DFT results

r2SCAN meta-GGA run on a-In–Ga–Zn–O with cation ratio In:Ga:Zn = 3:1:2, O atom (bonded to 4 In; 3.24 Å from the defect) at an O vacancy (charge +2; the missing O was bonded to 2 In, 1 Ga and 1 Zn; nearest metals In at 2.1 Å, In at 2.3 Å, Ga at 2.4 Å, Zn at 2.9 Å and Ga at 3.3 Å) (remark: not checked against measurements; a learned potential made the glass; includes a lasting rearrangement of the glass; without the cell's charged background, about 0.2 eV higher per unit of positive charge; with the core hole its sign may differ) finished: initial-state O 1s binding-energy shift (relative to its element's mean in the defect-free film) = -0.03 eV, initial-state O 1s binding-energy shift (relative to the same atom without the defect) = -0.13 eV
r2SCAN meta-GGA run on amorphous In-Ga-Zn oxide (In:Ga:Zn = 2:1:2), O atom (bonded to 1 In and 2 Zn; 2.90 Å from the defect) at interstitial H (charge -1; as H on metal; nearest metals Zn at 1.8 Å, In at 1.9 Å, Zn at 2.4 Å, In at 3.3 Å and Zn at 3.4 Å) (remark: not checked against measurements; a learned potential made the glass; usually not the lowest form at this charge; without the cell's charged background, about 0.2 eV higher per unit of positive charge; with the core hole its sign may differ) finished: initial-state O 1s binding-energy shift (relative to its element's mean in the defect-free film) = -0.12 eV, initial-state O 1s binding-energy shift (relative to the same atom without the defect) = 0.02 eV